Simulation summary

GGA-PBEsol gives cubic SiC2N4 (space group Pn-3m, cubic) a volume of 21.3 Å³/atom.

r2SCAN meta-GGA predicts that hexagonal Zr3InN2 (space group P6_3/mmc, hexagonal) (at 4 GPa) has a density of states within about 0.4 eV of the Fermi level of 0.455 states/eV per atom.

SevenNet-0+D3(BJ) (machine-learned potential) predicts that trigonal Rb2ReF6 (space group P-3m1, trigonal) has a shear modulus (Hill average) of 10.01 GPa, a Young's modulus (Hill average) of 26.64 GPa, an elastic constant C11 of 43.49 GPa, an elastic constant C12 of 20.03 GPa, an elastic constant C13 of 18.12 GPa and an elastic constant C33 of 36.49 GPa.

GGA-PBEsol gives monoclinic Mg2ZnHg3O6 (space group C2/m, monoclinic) a theoretical band gap of 1.48 eV.